Simulation summary

transition-state theory on HSE06-D3(BJ)//r2SCAN+rVV10 run on amorphous HfO2 with 6.7×10¹⁴ OH/cm², reaction O-[C3H9Si]* + Hf(MeCp)2Me2 → O-Hf(MeCp)2Me* + [C3H9Si]Me (Hf(MeCp)2Me2 = dimethylbis(methylcyclopentadienyl)hafnium) at a full inhibitor layer of (dimethylamino)trimethylsilane (bound by SiMe3(NMe2) + H* → SiC3H9* + C2H7N; 2.5 per nm²), supercell area 1.19 nm², p_gas = 10 Pa (remark: not checked against measurements; from a constrained structure, not a true saddle; one patch of a glass that a learned potential made; the final products' energy is unknown; with estimated vibrations) finished: log10 of the net rate per site in s⁻¹ at 150 °C, for this reaction in the absence of competing ones = -39.1, log10 of the net rate per site in s⁻¹ at 250 °C, for this reaction in the absence of competing ones = -32.3, log10 of the net rate per site in s⁻¹ at 350 °C, for this reaction in the absence of competing ones = -27.6
transition-state theory on ωB97M(2)//PBE0-D3(BJ) run on gas-phase reaction MoO2(iPr-amd)2 + NH3 → MoO2(NH2)(iPr-amd) + HiPr-amd, iPr-amd: N,N'-diisopropylacetamidinato (remark: not checked against measurements; the saddle lies below the separated products; the barrier from the reactants' complex may be much higher) finished: common logarithm of the pseudo-unimolecular rate constant in s⁻¹ at 200 °C with the co-reactant at 100 Pa = -7.1, common logarithm of the pseudo-unimolecular rate constant in s⁻¹ at 300 °C with the co-reactant at 100 Pa = -5.6, common logarithm of the pseudo-unimolecular rate constant in s⁻¹ at 400 °C with the co-reactant at 100 Pa = -4.5
PBEsol ΔSCF on r2SCAN+rVV10 geometries run on clean amorphous InGaZnO4 surface, surface Zn atom (bonded to 3 O, and to F of the adsorbate; 1.6 Å below the adsorbate-free surface's top heavy atom; one of 2 alike) beside reacted ClF3 (split into ClF2 (on In and O) and F (on Zn)), at a coverage of 0.86/nm² (remark: its lab check passed, but had no case like this; one small patch, and a learned potential made the glass; other products may be lower) finished: ΔBE(Zn 2p3/2) vs. the substrate peak = 0.23 eV
a collision-limit estimate on ωB97M(2)//PBE0-D3(BJ) run on the gas-phase reaction TaOCl3 → TaOCl2 + Cl (remark: not checked against measurements) finished: log10 of the upper-bound first-order rate constant (s⁻¹) in the high-pressure limit at 200 °C = -34.5, log10 of the upper-bound first-order rate constant (s⁻¹) in the high-pressure limit at 300 °C = -25.5, log10 of the upper-bound first-order rate constant (s⁻¹) in the high-pressure limit at 400 °C = -19.2